{"compound": "Ga2Ag2Sc", "space_group": "I4/mmm, No. 139", "method": "revTPSS", "volume [Å³ per atom]": 18.0}
{"compound": "alpha-As2Te3", "observed": "band gap 1.0 eV (298 K)", "method": "DD-r2SCANH", "theoretical smallest direct gap [eV]": 0.705}
{"compound": "AlGa2InP4", "space_group": "P-42m, No. 111", "method": "PBEsol on HSE06 bands + spin-orbit coupling", "electron mobility at 300 K (mean over directions) [cm²/(V s)]": 329.6, "electron mobility at 300 K (in the basal plane) [cm²/(V s)]": 362.8, "electron mobility at 300 K (along c) [cm²/(V s)]": 263.4, "hole mobility at 300 K (mean over directions) [cm²/(V s)]": 167.0, "hole mobility at 300 K (in the basal plane) [cm²/(V s)]": 157.8, "hole mobility at 300 K (along c) [cm²/(V s)]": 185.5}
{"compound": "Rh2RuLaB", "space_group": "P4/mmm, No. 123", "method": "MACE-MPA-0 (machine-learned potential)", "elastic constant C44 [GPa]": 51.99, "Poisson's ratio (Hill average)": 0.331, "longitudinal speed of sound in a polycrystal [km/s]": 4.910, "transverse speed of sound in a polycrystal [km/s]": 2.470, "elastic Debye temperature [K]": 329.8}
{"compound": "Cd3HgSb4As4", "space_group": "R3m", "system": "+4.5% biaxial strain in the (0001) plane, other dimensions held", "method": "r2SCAN-L", "remark": "doubtful", "energy relative to the unstrained cell [meV/atom]": 17.90}
{"compound": "CdSnS2", "space_group": "P-3m1, No. 164", "method": "r²SCAN", "remark": "without LO-TO splitting", "highest zone-center phonon [cm⁻¹]": 244}
{"compound": "GeO", "space_group": "Imm2", "system": "at 1 GPa", "method": "LDA", "volume [Å³ per atom]": 17.2}
{"compound": "GaInMg4As2N8", "space_group": "Pm, No. 6", "system": "on the lattice of Mg4InGaSb2N8", "method": "GGA-PBEsol", "lowest optical phonon at the zone centre (negative if imaginary) [cm⁻¹]": 112.3, "mean electronic relative permittivity": 5.715, "long-wavelength refractive index (mean over directions)": 2.390}
{"compound": "Zr4Hf", "space_group": "Immm, No. 71", "system": "-1% biaxial strain in the (010) plane", "method": "WC", "density of states within about 0.2 eV of the Fermi level [states/eV per atom]": 0.942}
{"compound": "TiNb2Al9", "space_group": "Fmmm", "method": "LDA", "volume [Å³ per atom]": 15.2}
{"compound": "CrAg2O2", "space_group": "P-3m1, No. 164", "method": "BLYP", "theoretical band gap [eV]": 0.00}
{"compound": "Ag3Rb3Sb2", "space_group": "R-3m, No. 166", "method": "r²SCAN", "density [g/cm³]": 5.030, "mean distance to the nearest neighbour [Å]": 3.135, "lattice constant a [Å]": 6.397, "lattice constant c [Å]": 23.01, "mean distance from Rb to its 14 nearest neighbours [Å]": 3.942}
{"compound": "Al2Nb", "space_group": "P2/m, No. 10", "method": "GGA-PBEsol", "volume [Å³ per atom]": 16.3}
{"compound": "Li2MgSnSe4", "space_group": "I-4", "method": "PET-OMAD-S (machine-learned potential)", "volume [Å³ per atom]": 25.4}
{"compound": "InZnAsSe", "space_group": "R3m, No. 160", "method": "GGA-PBEsol", "lowest optical phonon at the zone centre (negative if imaginary) [cm⁻¹]": 44.22}
{"compound": "Mg2CdZnO4", "space_group": "R-3m", "method": "MACE-MPA-0 (machine-learned potential)", "shear modulus (Hill average) [GPa]": 68.03, "Young's modulus (Hill average) [GPa]": 176.6, "elastic constant C11 [GPa]": 247.2, "elastic constant C12 [GPa]": 96.85, "elastic constant C13 [GPa]": 88.72, "elastic constant C33 [GPa]": 270.4}
{"compound": "GaBNP", "space_group": "P3m1, No. 156", "system": "-2.4% biaxial strain in the (0001) plane", "method": "GGA-PBEsol", "lattice constant a [Å]": 3.102, "lattice constant c [Å]": 5.380, "density [g/cm³]": 4.647, "mean distance to the nearest neighbour [Å]": 1.754, "shortest distance from N to its first shell of neighbours [Å]": 1.572, "longest distance from N to its first shell of neighbours [Å]": 1.572}
{"compound": "GeSnS2Se2", "space_group": "Pm", "method": "HSE", "theoretical smallest direct gap [eV]": 1.137}
{"compound": "Na2KCsTe2", "space_group": "P4mm, No. 99", "method": "PBEsol+D3(BJ)", "remark": "doubtful: it includes the strain energy of another functional's geometry", "formation energy [eV per atom]": -0.99}
{"compound": "Ag4KCsRb2Te4", "space_group": "C2/m, No. 12", "method": "PET-OMAD-S (machine-learned potential)", "bulk modulus [GPa]": 25}
{"compound": "Li2KAs", "space_group": "Pmmn, No. 59", "method": "PBEsol+D3", "formation energy [eV per atom]": -0.65}
{"compound": "Sn2ZnMgAs4", "space_group": "Pc, No. 7", "system": "on the lattice of MgZnGe2As4", "method": "HSE", "theoretical band gap [eV]": 1.43}
{"compound": "PtSn2Se6", "space_group": "P-31m, No. 162", "method": "HSE", "theoretical smallest direct gap [eV]": 1.732}
{"compound": "Pb2CuP3", "space_group": "Imm2, No. 44", "method": "LAK", "remark": "doubtful: it includes the strain energy of another functional's geometry", "formation energy [eV per atom]": 0.13}